[DFT (LDA)] HfSn3S4Se4, isolated sheet: conduction-band effective mass = 0.36 mₑ
[PBE+U] HfGeO4 (space group Cmmm, no. 65): conduction-band effective mass = 0.32 mₑ
[DFT-r2SCAN] ordered Cd0.25Hg0.25Zn0.5S (space group P3m1, no. 156): conduction-band effective mass = 0.15 mₑ
[r2SCAN+rVV10] PtSnMoSe6 (space group R3), sheet, 2 layers (remark: doubtful: the cells may differ in a second way, such as a distortion that only some of them made, so their differences needn't come from the stated change): conduction-band effective mass = 0.96 mₑ
[DFT-r2SCAN] YScAl4N6 (space group Pm, no. 6): conduction-band effective mass = 0.56 mₑ
[PBE+D3(BJ)] ordered RbCl0.5I0.5 (space group P4/mmm, no. 123): conduction-band effective mass = 0.33 mₑ
[revTPSS] Al2AsSb (space group R3m) (remark: doubtful): conduction-band effective mass = 0.31 mₑ
[DFT-PBE] InAlO3 (space group C2/m, no. 12): conduction-band effective mass = 0.26 mₑ
[DFT-PBEsol] ordered Zn0.75Cd0.25Te0.25Se0.5S0.25 (space group Cm, no. 8): conduction-band effective mass = 0.09 mₑ
[DFT-r2SCAN] LuSc3Ga2Al2O12 (space group R3, no. 146) (remark: doubtful): conduction-band effective mass = 0.82 mₑ
[DFT-PBEsol] TiGe2O6 (space group C2): conduction-band effective mass = 1.30 mₑ
[DFT-PBEsol] Cs2Mg2Cl3I3 (space group Pm): conduction-band effective mass = 0.31 mₑ
[vdW-DF-C09] YAl3P4 (space group Cm, no. 8): conduction-band effective mass = 0.60 mₑ
[PBEsol+D3] Al3AsPSb (space group C222_1, no. 20) (remark: doubtful): conduction-band effective mass = 0.34 mₑ
[PBE+D3] CdSnO3 (space group C2/m, no. 12): conduction-band effective mass = 0.14 mₑ
[DFT-PBE] SnGeSi4O12 (space group C2, no. 5): conduction-band effective mass = 0.50 mₑ